First-principles data

am-SiO2 with a surface OH concentration of 4.1 per nm², C atom (in a molecule with no bond to the surface; bonded to O and 2 C; one of 2 alike) of intact adsorbed acetylacetone (enol), coverage 0.69 × 10¹⁴ cm⁻² | r²SCAN on r²SCAN+rVV10 geometries (remark: one small patch, and a learned potential made the glass; the surface is metastable, as it has a lower form) | ground-state Bader charge of C 0.71 e | C Bader charge (core-hole state, incl. hole charge) -0.34 e | screening electrons gained by the adsorbate with the core hole (Bader count, which overstates charge transfer) 0.07
Cl loss from AlCl3* to give AlCl2* and Cl* on the Al-terminated (001) facet of θ-CuAl2 already covered by 21.9 Cu adatoms per nm², lateral cell area: 1.46 nm² | harmonic transition-state theory on RPBE//rev-vdW-DF2 (remark: the layer has a lower arrangement that the search missed; the barrier may be too high, as the path starts above the reactants' lowest state; the saddle has no imaginary mode on a rigid slab; the surface itself rearranges; counts from the reactant's rearranged layer; the top may be too high, as its layer is in a higher form than the reactant's; the layer is metastable; the saddle is mainly another motion than the bond's breaking; may be too fast, as any rise to the separated fragments isn't counted) | log10 of the reactive sticking probability at 300 °C -4.3
H-free a-SiO_xC_y with 9 at.% C (cell composition Si42C10O64), one He atom, lowest-energy site in one cell, centered 2.94 Å from the nearest atom of the pristine glass, shortest contact He–O 2.94 Å | rev-vdW-DF2 on r²SCAN+rVV10 geometries (remark: not checked against measurements; the glass is a bond-switching model) | E(host + dissolved gas) − E(host) − E(free gas) -0.06 eV
the gas-phase dissociative ionization e⁻ + YH(OMe)2 → Y(OMe)2⁺ + H + 2 e⁻ | B2GP-PLYP-D3(BJ)//ωB97X-D3(BJ) (remark: not checked against measurements) | 0 K thermochemical threshold energy 8.27 eV
amorphous Al2O3 with 7.2 OH per nm², reaction O-H* + Ru(EtCp)2 → O-Ru(EtCp)* + EtCpH (Ru(EtCp)2 = bis(ethylcyclopentadienyl)ruthenium), 1.11 nm² cell, gas at 10 Pa | transition-state theory on r²SCAN+rVV10 (remark: this method missed its lab check on sticking probabilities; one patch of a glass that a learned potential made; the slab has a lower form) | log10 of the reverse rate constant in s⁻¹ at 250 °C 8.6 | log10 γ (γ = reaction probability per collision) at 250 °C -15.4
non-polar Pbcn phase of Hf0.5Zr0.5O2 with 3.12% of the cations replaced by Mn and 1.56% of the O sites vacant for charge compensation, relaxed lattice parameters and positions (zero stress), one Zr16Hf15MnO63 SQS, no configurational averaging | r²SCAN+rVV10 (remark: not checked against measurements) | smallest pseudocubic lattice constant 4.972 angstrom | bpc (apc ≤ bpc ≤ cpc) 5.196 angstrom | longest pseudocubic lattice constant 5.649 angstrom
ZrN (Fm-3m), ruthenium diffusion via vacancies, on the N sublattice, in a pair with one N vacancy | DFT (r2SCAN) (remark: not checked against measurements; activation energies built on it missed their lab check) | activation energy for migration in three dimensions 3.12 eV | highest saddle-point energy for solute jumps, relative to the most stable solute–vacancy pair 1.79 eV
Au2Be (I4/mmm), monocrystalline with (110) top facet, current flow in the plane of that facet and normal to [1-10], zero surface specularity | r²SCAN + a Boltzmann size-effect model (remark: not checked against measurements; its bulk resistivity comes from a calculation that missed its lab check) | resistivity of a 5 nm wide square wire at 295 K 23.1 μΩ-cm | resistivity of a 10 nm wide square wire at 295 K 15.4 μΩ-cm | resistivity of a 20 nm wide square wire at 295 K 11.6 μΩ-cm
β-Si3N4 (P63/m), C on Si's site next to Mg on Si's site, charge -1, C1 symmetry, local vibrational mode: the highest of 3 found about its light atoms, mainly a stretch of N-C | HSE06 at r²SCAN's lattice (remark: further local modes may be missing) | ν_harm 1471 cm-1
GeO2/Ge(111) interface, O atom (bonded to 2 Ge at 1.75 to 1.79 Å with an angle of 135°; 0.6 Å into the amorphous GeO2 from the interface) in a stack | HSE06 ΔSCF (remark: atoms' shifts narrowly missed their lab check; one small model of the interface) | O 1s chemical shift from the average binding energy in the bulk-like region of the amorphous GeO2 -1.04 eV
monoclinic ZrO2, Te_O, O site surrounded by 4 Zr atoms averaging 2.21 Å away, m_tot(q = +4) = 0 μB, m_tot(q = +3) = 1 μB | DFT (r2SCAN) (remark: it has rearranged away from the named sites; one charge is never the lowest (negative U); the host also self-traps holes; such barriers missed their lab check, and real ones can be far lower) | classical hole capture barrier at charge +3 from the configuration coordinate diagram 0.14 eV | Marcus barrier for hole capture in charge state +3 0.15 eV
regular O atom near the interface of amorphous Al2O3 on bixbyite In2O3(001), 1.9 Å into the amorphous Al2O3 from interface 1, total charge +1, reaction: O-H → H on another O, sought towards the channel's middle | DFT (r2SCAN) (remark: one path at one site in one model; the reactants have a lower arrangement; the products have a lower arrangement; not checked against measurements) | EFS − EIS -0.26 eV
the gas-phase dissociative ionization e⁻ + MgCl(SH) → Mg(SH) + Cl⁺ + 2 e⁻ | PBE0-D3(BJ)//ωB97X-D3(BJ) (remark: not checked against measurements) | 0 K thermochemical threshold energy 17.60 eV
the reaction Ta(NH2)Cp(CO)* → TaCp(NH)(CO)* + H* on N-terminated ε-TaN(10-11) | harmonic transition-state theory on RPBE//rev-vdW-DF2 | base-10 logarithm of the forward reaction rate constant in s⁻¹ at 200 °C 3.0 | base-10 logarithm of the forward reaction rate constant in s⁻¹ at 300 °C 4.8 | base-10 logarithm of the forward reaction rate constant in s⁻¹ at 400 °C 6.1 | log10 kb (s⁻¹ per site, unit coverages) at 300 °C -1.4
Cu (Fm-3m), W-Cl pair (W on Cu's site and Cl on Cu's site), 108-site supercell | RPBE on rescaled r²SCAN geometries (remark: the same calculation in r2SCAN missed its lab check on indium's pairs in Cu and Ag) | binding energy (most stable structure identified, positive for attraction and negative for repulsion) 0.106 eV
hexagonal BN, W_B | r²SCAN+rVV10 with HSE06 band edges (remark: spin-orbit coupling matters here, and is left out; less sure for a partly filled d or f shell; the host's gap may be too narrow) | (0/+) level relative to the valence band maximum 3.06 eV | (0/+) level's depth below the conduction band minimum 2.45 eV | (−/0) level relative to the valence band maximum 3.77 eV | (−/0) level's depth below the conduction band minimum 1.74 eV
Si, In_Si-Zn_Si, charge 0, spin 1/2, about Cs symmetry, nucleus: Si with 4 Si at 2.35 to 2.36 Å, 3.78 Å from the atom with the most spin, mean of 2 alike | r²SCAN on HSE06 geometries (remark: the cell is far too small for this state) | local spin population from Voronoi analysis 0.012 electrons
Ga vacancy with added H near the interface of amorphous HfO2 on amorphous InGa3Zn2O8, a-InGa3Zn2O8 side of interface 1, d = 3.0 Å | HISS (remark: one site in one model; shallow levels aren't counted; the passivant doesn't stay bonded at the defect; the defect moves or rebonds away from this site; includes a wider rearrangement of the stack; its depth differs with its charge) | preferred charge state for a Fermi level at the valence band top of amorphous InGa3Zn2O8 4 e | equilibrium charge state at EF = EC in a-InGa3Zn2O8 -2 e
AlHCl* dissociation to AlH* + Cl* at the (0001) surface of ruthenium | r²SCAN+rVV10//rev-vdW-DF2 (remark: the same calculation in rev-vdW-DF2 missed its lab check) | activation barrier relative to the adsorbed reactant 0.67 eV
amorphous InZnO_x (In/Zn = 1/3), In atom (bonded to 5 O; 3.98 Å from the defect) at interstitial H (charge -1; as H on metal; nearest metals In at 2.0 Å, In at 2.1 Å, Zn at 2.4 Å, Zn at 2.6 Å and Zn at 2.7 Å) | LAK on r²SCAN geometries (remark: such values missed their lab check, which had only other elements; a learned potential made the glass; usually not the lowest form at this charge) | ¹¹⁵In C_Q -284 MHz
cubic Sc2O3 (Ia-3), interstitial Al | r²SCAN with HSE06 band edges (remark: a lower state may be missing; the host's gap may be too narrow; the carriers probably lie mostly on the host's atoms) | (0/+) level relative to the valence band maximum 4.55 eV | (0/+) level's depth below the conduction band minimum 1.14 eV
monoclinic HfO2 (P21/c), Ru_i, charge +3, spin 1/2, about Ci symmetry, nucleus: Hf with 7 O at 2.03 to 2.22 Å, 3.83 Å from the atom with the most spin, mean of 2 alike | DD-PBE0 on HSE06 geometries (remark: hardly checked against measurements for such a metal; the isotropic part lacks core polarization) | Hf-177 isotropic HFCC 7.39 MHz | ¹⁷⁷Hf anisotropic hyperfine parameter b (A∥ = a + 2b) 0.91 MHz
bare Co(0001), reaction [C4H9S]* + Ru(EtCp)2 → EtCp* + [C4H9S]Ru(EtCp) (Ru(EtCp)2 = bis(ethylcyclopentadienyl)ruthenium) at a full inhibitor layer of butanethiol (bound by BuSH → C4H9S* + ½ H2; 6.1 per nm²), less one molecule per cell,, 1.47 nm² cell, gas at 10 Pa | transition-state theory on optB88-vdW//r²SCAN+rVV10 (remark: not checked against measurements; a structure isn't fully relaxed; an inhibitor lifts off the surface, over an unknown barrier; from a constrained structure, not a true saddle; the final products' energy is unknown; with estimated vibrations) | log10 of the net rate per site in s⁻¹ at 150 °C, ignoring competing reactions -35.8 | log10 of the net rate per site in s⁻¹ at 250 °C, ignoring competing reactions -29.2 | log10 of the net rate per site in s⁻¹ at 350 °C, ignoring competing reactions -24.7
Si vacancy on Pt-terminated I4/mmm Pt2Si(101), bulk-terminated, minimum-surface-energy termination | DFT (r2SCAN) (remark: this method missed its lab check on pure metals' adatoms; a lower path may exist; this ideal face wouldn't be stable in equilibrium) | barrier height for migration along the [010] direction 2.01 eV | Ea of diffusion ∥ [010], formation energy included, stoichiometric crystal at 300 °C 3.85 eV | migration barrier perpendicular to [010] 2.21 eV | activation energy Q for diffusion transverse to [010], formation plus migration, at exact stoichiometry and 300 °C 4.05 eV
HfMoP (P-62m), after r2SCAN structural relaxation | r²SCAN + SOC + Boltzmann transport with a constant relaxation time (remark: the same calculation in r2SCAN missed its lab check on Hall coefficients for a constant mean free path; the mean Hall coefficient's sign depends on the scattering that is assumed; so anisotropic that a polycrystal's value can lie far from the mean) | 295 K ordinary Hall coeff. (low field, B along a, − for electrons, + for holes) 2.19 ×10⁻¹⁰ m³/C | ordinary Hall coefficient R0 in the low-field limit (T = 295 K, H ∥ c, negative for electrons) -7.04 ×10⁻¹⁰ m³/C | directionally averaged low-field Hall coefficient R0 at T = 295 K -0.889 ×10⁻¹⁰ m³/C
Σ7 (312) twin boundary in B20 CoSi | r²SCAN + Landauer transport (remark: this method missed its lab check on pure metals' clean boundaries; sensitive to the cell, as the crystal has few channels; may not be converged) | spin-up specific resistance 68.7 fΩ m² | RA_↓ 253 fΩ m²
gas-phase dissociative ionization e⁻ + GaMe3(OMe2) → GaMe2(OMe2) + CH3⁺ + 2 e⁻ | PBE0-D3(BJ)//ωB97X-D3(BJ) (remark: not checked against measurements) | 0 K thermochemical threshold energy 13.21 eV
low-density amorphous InGaZnO4 (5.24 g/cm³), O atom (bonded to 1 In, 1 Ga and 1 Zn at 1.84 to 2.11 Å), undefected host, quenched structure no. 1 | DFT (r2SCAN) (remark: such values missed their lab check; a learned potential made the glass) | C_Q (e²qQ/h) of ¹⁷O 4.79 MHz | EFG tensor asymmetry 0.08
SiCl2F2* ⟶ SiCl2F* + F* at the Si-terminated (011) facet of IrSi (lattice constants b < a < c) | rev-vdW-DF2 (remark: further bonds break past the saddle) | silicon-fluorine distance in the activated complex (bond being broken) 1.72 angstrom | rigid-slab imaginary frequency at the first-order saddle point, given as a positive number 122 cm-1 | q_Bader(ads) at the TS -0.33 e | zero-point energy correction to the forward activation energy -0.04 eV
rutile SnO2 (P42/mnm), C_O, charge -1, spin 1/2, about C2v symmetry, nucleus: C with 3 Sn at 2.06 to 2.08 Å, part of the defect and with the most spin | r²SCAN on HSE06 geometries (remark: in a test radical the isotropic part was over 25% off the all-electron value) | isotropic ¹³C hyperfine coupling constant 161 MHz | anisotropic ¹³C HFC A_aniso (A∥ = A_iso + 2A_aniso) 73.1 MHz
gas-phase reaction Ti(OiPr)4 → TiH(OiPr)3 + Me2CO | transition-state theory on ωB97M-V//PBE0-D3(BJ) (remark: not checked against measurements; the saddle lies below the separated products) | log10[k∞(200 °C)/s⁻¹] -7.2 | log10[k∞(300 °C)/s⁻¹] -3.5 | log10[k∞(400 °C)/s⁻¹] -0.9
otherwise H-covered 4H-SiC(000-1) with bilayer steps, reaction CH3* + H* → CH4(g) (recombinative desorption) at an atom of a step's edge and a top atom bonded to it (Si-CH3 and C-H), 2.62 nm² cell | HSE06-D3(BJ)//r²SCAN+rVV10 (remark: not checked against measurements) | reaction energy to the separated products 2.67 eV | ΔE_rxn (adsorbed products, before desorption) 2.44 eV | energy required to desorb the gaseous product 0.23 eV